DFT results

Task: estimate the DFT-r2SCAN result for a Ga atom (bonded to 4 O; 3.75 Å from the defect) at interstitial H (charge -1; as H on metal; nearest metals Zn at 1.6 Å, Ga at 1.9 Å, Zn at 2.7 Å, Zn at 3.0 Å and Zn at 3.6 Å) in amorphous InGaZnO4 (remark: not checked against measurements; a learned potential made the glass; usually not the lowest form at this charge; without the cell's charged background, about 0.2 eV higher per unit of positive charge; with the core hole its sign may differ).
Answer: initial-state Ga 1s binding energy relative to the average for gallium in the defect-free film -0.22 eV and initial-state contribution to the Ga 1s binding energy shift, referenced to the same atom with no defect present -0.37 eV

Task: estimate the scalar-relativistic r2SCAN result for a pair of neutral N atoms in vacuum (lowest state found, V(r)/(Z_1Z_2e²/4πε_0r)) (remark: not checked against measurements).
Answer: screening function Φ(R = 0.6 Å) 0.0540, screening function Φ(R = 0.7 Å) 0.0240, screening function Φ(R = 0.8 Å) 0.00500, screening function Φ(R = 0.9 Å) -0.00633 and screening function Φ(R = 1 Å) -0.0124

Q: What does r2SCAN on r2SCAN+rVV10 geometries give for intact adsorbed iPrOH on hydroxylated monoclinic HfO<sub>2</sub>(-111) surface (2.3 terminal OH/nm², 2.3 bridging OH/nm²) (at a coverage of 0.76/nm²)?
A: The ΔVL on adsorption with respect to the adsorbate-free substrate is -0.47 eV.

Q: What does r2SCAN+rVV10 give for a free-standing (100) slab of tetragonal (P42/nmc) Hf<sub>0.5</sub>Zr<sub>0.5</sub>O<sub>2</sub> with 8 cation layers (indexed using lattice parameters 3.6, 3.6 and 5.2 Å, Hf planes alternating with Zr planes, 3 O-to-NH exchange(s) per 37 Å² on each of the two surfaces) (remark: not checked against measurements; it may have no barrier to the lower form; only metastable)?
A: The mean bond length of N bound to 4 cations (inside the film) is 2.17 Å and the mean Bader charge of N bound to 4 cations (inside the film) is -1.68 e.

Q: What does RPBE on r2SCAN+rVV10 geometries give for Na on free-standing divacancy graphene (remark: not checked against measurements)?
A: The through-plane migration barrier across the sheet from the landing site is 4.99 eV.

Task: estimate the DFT-r2SCAN result for the complex formed by substitutional antimony and an interstitial hydrogen atom in Si (charge 0, C3v symmetry, atom: the defect's H, with 1 Si as neighbours).
Answer: Einstein wavenumber ν̃_E in the stiffest direction with the remaining atoms held fixed 1713 cm⁻¹, middle principal Einstein frequency of the atom with the rest of the lattice held fixed 799 cm⁻¹ and Einstein wavenumber along the softest principal axis (all other atoms fixed) 797 cm⁻¹

Q: What does PBEsol on rescaled r2SCAN geometries give for a freestanding 1.1 nm (111) film of Rh [Fm-3m] (slab of 5 atomic layers, ordered Cl adlayer (8 atoms/nm²) on the top surface, 300 K, transport along [10-1]) (remark: not checked against measurements; the adsorbed atoms are so close that they probably repel and overlap; for the clean film: functionals differ widely on its moments)?
A: The ballistic conductance relative to the clean film along the same crystal direction is 0.811.

Task: estimate the RPBE + transition-state theory with r2SCAN vibrations result for the Si vacancy on Si/Ta-terminated CuAl2-type Ta2Si(110) (ideal cut, lowest-energy termination) (remark: the same calculation in r2SCAN missed its lab check on pure metals' adatoms; its lowest form is Ta vacancy plus Ta on Si's site; this ideal face wouldn't be stable in equilibrium).
Answer: log₁₀(D<sub>⊥</sub> / cm² s⁻¹) of the defect at 300 °C, perpendicular to [001] -17.5, log₁₀ δD (surface mass transport, cm³/s, 100 °C, across [001], stoichiometric) -51.7, log₁₀ δD (surface mass transport, cm³/s, 300 °C, across [001], stoichiometric) -36.6 and log₁₀ δD (surface mass transport, cm³/s, 400 °C, across [001], stoichiometric) -32.4

Task: estimate the rev-vdW-DF2 result for C5H5 adsorbed on the Al/Rh-terminated RhAl(110) surface (supercell area of 1.77 nm²) (remark: not checked against measurements).
Answer: mean energy of formation per adsorbate from CH<sub>4</sub>(g) and H<sub>2</sub>(g) at 4.0 per nm² 5.26 eV

Task: estimate the ωB97M-V/SMD//B3LYP-D4 result for the aqueous cleavage of the Si-O bond of Si(OH)F2-OSiH3 (a cluster model of SiO2) by HF with HCl (3 further explicit waters, etchant at 1 mol/L, its parts already together, associative path) (remark: this method missed its lab check).
Answer: complexation free energy at 25 °C (reactant complex minus separated reactants) 21.1 kJ/mol, Gibbs free energy of the first transition state (Si-F bond formation and H transfer) relative to the separated reactants at 25 °C 45.3 kJ/mol, relative Gibbs energy of the intermediate adduct (25 °C, separated reactants taken as zero) 24.6 kJ/mol, ΔG(TS2, Si–O cleavage + H transfer) vs. separated reactants at 25 °C 39.1 kJ/mol and Gibbs free energy of the product complex relative to the separated reactants at 25 °C 16.4 kJ/mol

Task: estimate the PBE0-D3(BJ)//ωB97X-D3(BJ) result for the gas-phase ion-pair formation e⁻ + SbH2(OEt) → SbH2⁻ + OEt⁺ (rearranged) + e⁻ (remark: not checked against measurements).
Answer: 0 K thermochemical threshold energy 7.65 eV

Task: estimate the rev-vdW-DF2 result for CHCHCCHCH adsorbed on Ni(111).
Answer: net charge of the adsorbed species by Bader analysis -0.98 e, adsorption-induced work function shift Δφ for a surface area of 0.85 nm² per adsorbate -0.79 eV and highest-frequency harmonic mode of the adsorbate 2964 cm⁻¹